| Crystal | Case | Functional | Zirconium–nitrogen separation along the bond to the leaving group [Å] | Imaginary frequency magnitude [cm-1] |
|---|---|---|---|---|
| the transition state in the aqueous cleavage of the Zr-N bond of ZrF3-NH2 (a cluster model of the oxidised surface of a nitride of Zr) by OH⁻ | 3 further explicit waters, etchant at 1 mol/L, hydrolysis; at this point: Zr-N breaks | B3LYP-D4/C-PCM | 3.180 | 100 |